DFT results

Calculations on bis(tert-butylimido)bis(dimethylamido)molybdenum adsorbed on a full inhibitor layer of butylphosphonic acid (bound by BuPO3H2 + OH* → PC4H10O3* + H2O; 3.4 per nm²), less one molecule per cell, on amorphous SiO₂ with 4.1 OH per 100 Å² of surface (at a gas pressure of 10 Pa, in a 1.45 nm² simulation cell) with transition-state theory on ωB97M-V//r2SCAN+rVV10 (remark: not checked against measurements; one patch of a glass that a learned potential made; the slab has a lower form; with estimated vibrations) yield a log10(θ) at adsorption-desorption equilibrium for the intact molecule, 250 °C, reactions ignored of -5.0.

With ωB97M-V//ωB97X-D3(BJ), we obtain for gaseous SiCl(OMe) (name: chloro(methoxo)silicon) a Si 3s character of the orbital vacated on vertical ionization of 39 %, a Si 3p character of the orbital vacated on vertical ionization of 26 %, a Cl 3p character of the orbital vacated on vertical ionization of 25 % and an rms radius of the hole orbital for vertical ionization of 1.7 Å.

Calculations on Cl at the Cu/TiN coincidence phase boundary with (111) planes facing each other and Ti-terminated TiN (1 solute per 0.66 nm², 4:3 surface unit cell match, twist angle 30°, TiN strain -2.4% and -2.4%) with PBEsol (remark: not checked against measurements; an idealized interface, with no sites tried inside the TiN) yield a minimum segregation energy over all sites, relative to a substitutional site in bulk Cu (negative if bound) of -1.09 eV.

Calculations on the gas-phase reaction [Au(triaz)]2 → 2 Au(triaz) (triaz: 1,3-diisopropyltriazenido) with a collision-limit estimate on PBE0-D3(BJ) (remark: not checked against measurements) yield a maximum possible log10 k∞ at 200 °C, k∞ in s⁻¹ of -26.4, a maximum possible log10 k∞ at 300 °C, k∞ in s⁻¹ of -18.0 and a maximum possible log10 k∞ at 400 °C, k∞ in s⁻¹ of -12.1.

With HSE06 on r2SCAN geometries, we obtain for an O atom (bonded to 3 Ga at 1.84 to 1.88 Å) in amorphous Ga-Zn-O with Ga:Zn = 5:1 (pristine structure from quench run 2) (remark: such values missed their lab check; a learned potential made the glass) a nuclear quadrupole coupling constant C_Q of ¹⁷O of 5.34 MHz.

Calculations on the reaction SiCl3OCH3* → SiCl2OCH3* + Cl* on Si-terminated TaSi2(10-12) with harmonic transition-state theory on rev-vdW-DF2 (remark: this method missed its lab check on barriers) yield a base-10 logarithm of the forward reaction rate constant in s⁻¹ at 200 °C of 6.5, a base-10 logarithm of the forward reaction rate constant in s⁻¹ at 300 °C of 7.6, a base-10 logarithm of the forward reaction rate constant in s⁻¹ at 400 °C of 8.3, a log₁₀(k_−1/s⁻¹), reverse step, per site with θ = 1 for each reacting adsorbate, T = 300 °C of -3.4 and a log10 of the reaction probability per incident gas molecule at 300 °C of -5.3.

With PBEsol on HSE06 geometries, we obtain for the (V_{Ge} + V_{Si}) complex in zinc-blende Si₀.₅Ge₀.₅ (an ordered alloy, charge -3, spin 1/2, about C1 symmetry, nucleus: Ge with 3 Si at 2.42 to 2.44 Å, with the most spin) (remark: sensitive to the k-mesh; the isotropic part lacks core polarization) an a_iso(⁷³Ge) of -111 MHz and an anisotropic ⁷³Ge hyperfine coupling constant b (A∥ = a + 2b) of -6.11 MHz.

With r2SCAN, we obtain for Ge-substituted GaN (P63mc, Ga-site dopant fraction 6.25%, dopant concentration 2.7×10²¹ cm⁻³) (regularly spaced neutral dopants, constrained to the pristine r2SCAN cell, no SO coupling) (remark: the same calculation in HSE06 missed its lab check) a calculated band gap change of the undoped host at the same electron concentration in a jellium background of -0.053 eV, an absorption-edge blueshift for the pristine host with as many added electrons and a uniform compensating background of 2.169 eV, a m*_opt (undoped host + jellium, same electron concentration) of 0.637 mₑ and an intraband plasma frequency of the pure host at equal electron doping with a homogeneous neutralizing background of 2.44 eV.

With r2SCAN ΔSCF, we obtain for a Zn atom (neighbours O at 1.89, 1.91 and 2.20 Å; H at 1.65 Å; nearest metal Ga at 2.96 Å; 1.65 Å from the defect) at an O vacancy holding one H (charge +1; as H on metal; the missing O was bonded to 1 In, 1 Ga and 2 Zn; nearest metals Zn at 1.7 Å, Zn at 1.9 Å, Ga at 2.2 Å, In at 2.5 Å and Zn at 3.1 Å) in low-density amorphous InGaZnO₄ (4.75 g/cm³) (remark: not checked against measurements; a learned potential made the glass; without the cell's charged background, about 0.2 eV higher per unit of positive charge) a Zn 2p core-level shift (CLS) from the mean Zn binding energy in the pristine film of 0.39 eV.

Calculations on the gas-phase reaction Ge(NH2)(NMe2)3 → Ge(NMe2)3 + NH2 with a collision-limit estimate on PBE0-D3(BJ) (remark: not checked against measurements) yield a maximum possible log10 k∞ at 200 °C, k∞ in s⁻¹ of -18.9, a maximum possible log10 k∞ at 300 °C, k∞ in s⁻¹ of -12.3 and a maximum possible log10 k∞ at 400 °C, k∞ in s⁻¹ of -7.8.

With r2SCAN+rVV10, we obtain for Mo(C6H6)2 adsorbed on amorphous Ta₂O₅ with 4.7 OH per 100 Å² of surface (1.27 nm² periodic slab model) (remark: one patch of a glass that a learned potential made; the slab has a lower form) a change in the cell's dipole moment on adsorption (positive if its positive end points outward) of -0.01 e Å, a vibrational zero-point term in the adsorption energy of 0.05 eV and a harmonic adsorption entropy at 250 °C and 1 bar of -171 J/(mol K).

Calculations on the fcc Rh(111) / one sheet of 2H-MoS2 / fcc Rh(111) junction (listed from the bottom up, matched at 4:3:4 surface cells, strained by up to 1.3%, each crystal's close-packed rows turned from the last one's by 30° then 30°, the two leads twinned, taking the sheet's zigzag rows) with rev-vdW-DF2 (remark: the same calculation in r2SCAN missed its lab check; an idealized interface) yield a work of adhesion (between the 2H-MoS2 and the upper Rh) of 1.49 J/m².